(101) surface of α-cristobalite SiO2 with 4.9 Q³ silanols/nm², band of the O-H stretch of OH bonded to Hf and Si (one mode per cell) at the reacting site before the step O-HfCl(OH)2* + H2O → O-Hf(OH)3* + HCl (earlier: HfCl4 binds at O-H and loses Cl as HCl, then H2O replaces the grafted group's Cl with OH, releasing HCl (twice)), supercell cross-section 1.6 nm² by r2SCAN+rVV10 (remark: such values missed their lab check in r2SCAN+rVV10) => harmonic frequency 3685 cm-1, band position with Morse anharmonic correction 3494 cm-1, harmonic wavenumber with deuterium substituted for hydrogen 2682 cm-1